Computed values

Calculations on Ga₃AlNSb₃ (R3m, no. 160) with r²SCAN yield a cell volume per atom of 24.7 Å^3/atom.
Calculations on Zr3TiO8 (P-43m) with evGW@r2SCAN yield a calculated band-gap energy of 6.17 eV.
With r²SCAN, we obtain for Cu₄ZnCdSn₂S₈ (C2, no. 5) (biaxially strained by -1% in the (001) plane) a cell volume per atom of 20.3 Å^3/atom.
Calculations on BaZnSb₂ (P4/nmm, no. 129) (biaxially strained by +1.6% in the (001) plane) with r²SCAN yield an elastic strain energy of 4.148 meV/atom and an average in-plane stress (tensile positive) of 1.352 GPa.
Calculations on Hf2MoPt (P4/mmm) with BEEF-vdW yield a density of states N(E) averaged over approximately E_F ± 0.2 eV of 0.703 states/eV per atom, an average Fermi velocity of 4.051 10⁵ m/s, a G_VRH of 67.35 GPa, a VRH-averaged elastic modulus E of 178.6 GPa, a C11 of 265.1 GPa and a C12 of 139.3 GPa.
With PET-OMAD-S (machine-learned potential), we obtain for TiSSe (C2, no. 5) (ordered variant in C2) an E_form of -0.92 eV/atom.
With GGA-PBEsol, we obtain for Hf2SnGeO8 (Cmmm) (on the lattice of Hf2TiGeO8) an electron band mass of 0.37 m_e.
With GGA-PBEsol, we obtain for MgHg₂Zn₃Te₆ (Pmm2, no. 25) (P = 2 GPa) an electron band mass of 0.06 m_e.
Calculations on Nb₆Mo₅Ni (Immm, no. 71) with HISS yield a calculated band-gap energy of 0.00 eV.
With GGA-PBEsol, we obtain for TiNbC2 (P4/mmm) a cell volume per atom of 10.5 Å^3/atom.
Calculations on Ti₂MoGe₂Si₄ (C222, no. 21) (biaxially strained by +1.5% in the (100) plane) with LDA yield a density of states N(E) averaged over approximately E_F ± 0.2 eV of 0.327 states/eV per atom.
Calculations on Bi2SiN2O2 (P-3m1) (on the lattice of Bi2CN2O2) with GW (G0W0 from r2SCAN) yield a calculated direct band gap of 1.610 eV and a median photon energy of the optical transitions of 5.565 eV.
With HSEsol+SOC, we obtain for TlSe-type InGaSe2 (I4/mcm) (+2.4% biaxial strain in the (001) plane) an elastic strain energy of 5.350 meV/atom and an average in-plane stress (tensile positive) of 1.381 GPa.
Calculations on NbTi₂SSe₅ (P3m1, no. 156) (biaxially strained by +3% in the (0001) plane) with HSEsol yield a calculated band-gap energy of 0.00 eV.
Calculations on La₃S₄ (R3̄m, no. 166) with HSE06 yield a density of states N(E) averaged over approximately E_F ± 0.2 eV of 0.255 states/eV per atom.
Calculations on MoWGe₄ (F222, no. 22) with SCAN+rVV10 (remark: doubtful: it includes the strain energy of another functional's geometry) yield an E_form of 0.05 eV/atom.